Calculated properties

Compound; Case; Method; Remark; Result
CH₂CHC(C)O* + O* -> CHCHC(C)O* + OH* on Ru (10-15); -; rev-vdW-DF2; -; "breaking C-H bond distance at the TS 1.39 Å; H-O separation at the saddle point for the nascent bond 1.31 Å; modulus of the imaginary harmonic frequency of the transition structure on a rigid slab 1583 cm⁻¹; net adsorbate charge at the transition state from Bader analysis -1.83 e; E_ZPE(TS) − E_ZPE(IS) -0.18 eV"
*CH₃CH(CH₃)O → *CH₃C(CH₃)O + *H over Ir(111); -; rev-vdW-DF2; -; "breaking C-H bond distance at the TS 1.54 Å; modulus of the imaginary harmonic frequency of the transition structure on a rigid slab 525 cm⁻¹; net adsorbate charge at the transition state from Bader analysis -0.19 e; E_ZPE(TS) − E_ZPE(IS) -0.19 eV"
CH₃CH(CH₃)NCCH₂(a) → CH₃C(CH₃)NCCH₂(a) + H(a) on the Si-terminated (111) face of CoSi₂; -; rev-vdW-DF2; -; "breaking C-H bond distance at the TS 1.64 Å; modulus of the imaginary harmonic frequency of the transition structure on a rigid slab 618 cm⁻¹; net adsorbate charge at the transition state from Bader analysis -1.71 e; E_ZPE(TS) − E_ZPE(IS) -0.18 eV"
reaction Cu(iPr-amd)* → Cu(CH3CH(CH3)NC(CH3)NC(CH3)CH3)* + H* on Cu(111); iPr-amd: N,N'-diisopropylacetamidinate; rev-vdW-DF2; -; "breaking C-H bond distance at the TS 1.62 Å; modulus of the imaginary harmonic frequency of the transition structure on a rigid slab 864 cm⁻¹; net adsorbate charge at the transition state from Bader analysis 0.00 e; E_ZPE(TS) − E_ZPE(IS) -0.21 eV"
the reaction CHCHCHCHCH* → CHCHCCHCH* + H* on Ni-terminated δ-Ni2Si(100) (axes b < a < c); -; rev-vdW-DF2; -; "breaking C-H bond distance at the TS 1.41 Å; modulus of the imaginary harmonic frequency of the transition structure on a rigid slab 703 cm⁻¹; net adsorbate charge at the transition state from Bader analysis -1.30 e; E_ZPE(TS) − E_ZPE(IS) -0.14 eV"
the reaction CCHCHC* + O* → CCHCC* + OH* on Rh(211); -; rev-vdW-DF2; the barrier may be too low, as DFT didn't follow the whole path; "breaking C-H bond distance at the TS 1.87 Å; H-O separation at the saddle point for the nascent bond 1.02 Å; modulus of the imaginary harmonic frequency of the transition structure on a rigid slab 32 cm⁻¹; net adsorbate charge at the transition state from Bader analysis -1.19 e; E_ZPE(TS) − E_ZPE(IS) -0.06 eV"
decomposition step of surface-bound cyclic C(CH₂CH₃)CH₂CH₂CH₂CH to cyclic C(CH₂CH₃)CH₂CH₂CHCH plus adsorbed H on Mo(110); -; rev-vdW-DF2; -; "breaking C-H bond distance at the TS 1.53 Å; modulus of the imaginary harmonic frequency of the transition structure on a rigid slab 829 cm⁻¹; net adsorbate charge at the transition state from Bader analysis -0.90 e; E_ZPE(TS) − E_ZPE(IS) -0.14 eV"
reaction cod* → cyclo[CH2CH2CHCHCH2CHCHCH]* + H* on Al-terminated θ-CuAl2(001); cod: 1,5-cyclooctadiene; rev-vdW-DF2; -; "breaking C-H bond distance at the TS 1.57 Å; modulus of the imaginary harmonic frequency of the transition structure on a rigid slab 682 cm⁻¹; net adsorbate charge at the transition state from Bader analysis -2.20 e; E_ZPE(TS) − E_ZPE(IS) -0.21 eV"
the reaction CH3OH* → CH2OH* + H* on Si-terminated hexagonal MoSi2(10-11); -; rev-vdW-DF2; -; "breaking C-H bond distance at the TS 1.39 Å; modulus of the imaginary harmonic frequency of the transition structure on a rigid slab 848 cm⁻¹; net adsorbate charge at the transition state from Bader analysis -0.43 e; E_ZPE(TS) − E_ZPE(IS) -0.15 eV"
CH₂NH₂(a) → CHNH₂(a) + H(a) on the Al-terminated (110) face of Al₃Ti; -; rev-vdW-DF2; -; "breaking C-H bond distance at the TS 1.72 Å; modulus of the imaginary harmonic frequency of the transition structure on a rigid slab 784 cm⁻¹; net adsorbate charge at the transition state from Bader analysis -1.71 e; E_ZPE(TS) − E_ZPE(IS) -0.19 eV"
*CH₃CHCH₂ → *CH₃CHCH + *H over Co(0001); -; rev-vdW-DF2; -; "breaking C-H bond distance at the TS 1.67 Å; modulus of the imaginary harmonic frequency of the transition structure on a rigid slab 778 cm⁻¹; net adsorbate charge at the transition state from Bader analysis -0.44 e; E_ZPE(TS) − E_ZPE(IS) -0.15 eV"
*CHNCC → *CCNC + *H on the Al/Co-terminated CoAl(110) facet; -; rev-vdW-DF2; the program warned about an electronic state; "breaking C-H bond distance at the TS 1.52 Å; modulus of the imaginary harmonic frequency of the transition structure on a rigid slab 589 cm⁻¹; net adsorbate charge at the transition state from Bader analysis -1.62 e; E_ZPE(TS) − E_ZPE(IS) -0.17 eV"
the reaction CH3NCH2* → CH2NCH2* + H* on Ni/Si-terminated NiSi(111); -; rev-vdW-DF2; -; "breaking C-H bond distance at the TS 1.62 Å; modulus of the imaginary harmonic frequency of the transition structure on a rigid slab 493 cm⁻¹; net adsorbate charge at the transition state from Bader analysis -1.35 e; E_ZPE(TS) − E_ZPE(IS) -0.14 eV"
HCHO_ad → HCO_ad + H_ad on Al-terminated γ-TiAl (110); -; rev-vdW-DF2; -; "breaking C-H bond distance at the TS 1.55 Å; modulus of the imaginary harmonic frequency of the transition structure on a rigid slab 1039 cm⁻¹; net adsorbate charge at the transition state from Bader analysis -2.00 e; E_ZPE(TS) − E_ZPE(IS) -0.18 eV"
*CH₃C(CH₃)NCCHN → *CH₃C(CH₂)NCCHN + *H on the Co/Si-terminated CoSi(100) facet; -; rev-vdW-DF2; -; "breaking C-H bond distance at the TS 1.72 Å; modulus of the imaginary harmonic frequency of the transition structure on a rigid slab 596 cm⁻¹; net adsorbate charge at the transition state from Bader analysis -2.01 e; E_ZPE(TS) − E_ZPE(IS) -0.11 eV"
reaction Me-amd* → CH3NC(CH2)NCH3* + H* on Si-terminated IrSi(011) (axes b < a < c); Me-amd: N,N'-dimethylacetamidinate; rev-vdW-DF2; -; "breaking C-H bond distance at the TS 1.48 Å; modulus of the imaginary harmonic frequency of the transition structure on a rigid slab 714 cm⁻¹; net adsorbate charge at the transition state from Bader analysis -1.11 e; E_ZPE(TS) − E_ZPE(IS) -0.21 eV"
CH₃CHNCH₃(a) → CH₃CNCH₃(a) + H(a) on the Al-terminated (100) face of RuAl; -; rev-vdW-DF2; -; "breaking C-H bond distance at the TS 1.59 Å; modulus of the imaginary harmonic frequency of the transition structure on a rigid slab 727 cm⁻¹; net adsorbate charge at the transition state from Bader analysis -1.59 e; E_ZPE(TS) − E_ZPE(IS) -0.14 eV"
the reaction CH2CH* → CH2C* + H* on Si-terminated MnP-type RhSi(011) (axes b < a < c); -; rev-vdW-DF2; -; "breaking C-H bond distance at the TS 1.55 Å; modulus of the imaginary harmonic frequency of the transition structure on a rigid slab 873 cm⁻¹; net adsorbate charge at the transition state from Bader analysis -0.76 e; E_ZPE(TS) − E_ZPE(IS) -0.16 eV"
decomposition step of surface-bound cyclic C(CHCH₃)CHCHCHCH to cyclic C(CHCH₂)CHCHCHCH plus adsorbed H on Ni(111); -; rev-vdW-DF2; -; "breaking C-H bond distance at the TS 1.42 Å; modulus of the imaginary harmonic frequency of the transition structure on a rigid slab 812 cm⁻¹; net adsorbate charge at the transition state from Bader analysis -0.49 e; E_ZPE(TS) − E_ZPE(IS) -0.16 eV"
reaction Ti(CH3CH(CH3)O)4* → Ti(CH3CH(CH3)O)3(CH3C(CH3)O)* + H* on N/Ti-terminated TiN(100); -; rev-vdW-DF2; the barrier may be too low, as DFT didn't follow the whole path; "breaking C-H bond distance at the TS 2.13 Å; modulus of the imaginary harmonic frequency of the transition structure on a rigid slab 155 cm⁻¹; net adsorbate charge at the transition state from Bader analysis -0.78 e; E_ZPE(TS) − E_ZPE(IS) -0.14 eV"
decomposition of adsorbed CHNH₂ to adsorbed CNH₂ and adsorbed H on silicon-terminated HfSi(210) (indexed with b < c < a); -; rev-vdW-DF2; -; "breaking C-H bond distance at the TS 1.72 Å; modulus of the imaginary harmonic frequency of the transition structure on a rigid slab 970 cm⁻¹; net adsorbate charge at the transition state from Bader analysis -1.43 e; E_ZPE(TS) − E_ZPE(IS) -0.15 eV"
(CH₃)₃CNH₂* + O* -> CH₃C(CH₂)(CH₃)NH₂* + OH* on W (110); -; rev-vdW-DF2; -; "breaking C-H bond distance at the TS 1.50 Å; H-O separation at the saddle point for the nascent bond 1.16 Å; modulus of the imaginary harmonic frequency of the transition structure on a rigid slab 1019 cm⁻¹; net adsorbate charge at the transition state from Bader analysis -1.05 e; E_ZPE(TS) − E_ZPE(IS) -0.14 eV"
*CHNH → *CNH + *H on the Al/Rh-terminated RhAl(110) facet; -; rev-vdW-DF2; -; "breaking C-H bond distance at the TS 1.57 Å; modulus of the imaginary harmonic frequency of the transition structure on a rigid slab 782 cm⁻¹; net adsorbate charge at the transition state from Bader analysis -0.70 e; E_ZPE(TS) − E_ZPE(IS) -0.17 eV"
*CH₂CHCH → *CHCHCH + *H on the Al/Ir-terminated IrAl(110) facet; -; rev-vdW-DF2; -; "breaking C-H bond distance at the TS 1.51 Å; modulus of the imaginary harmonic frequency of the transition structure on a rigid slab 792 cm⁻¹; net adsorbate charge at the transition state from Bader analysis -0.49 e; E_ZPE(TS) − E_ZPE(IS) -0.13 eV"
CH₃* dissociation to CH₂* + H* on Si-terminated PtSi(011) (cell axes ordered b < a < c); -; rev-vdW-DF2; -; "breaking C-H bond distance at the TS 1.79 Å; modulus of the imaginary harmonic frequency of the transition structure on a rigid slab 680 cm⁻¹; net adsorbate charge at the transition state from Bader analysis -0.66 e; E_ZPE(TS) − E_ZPE(IS) -0.12 eV"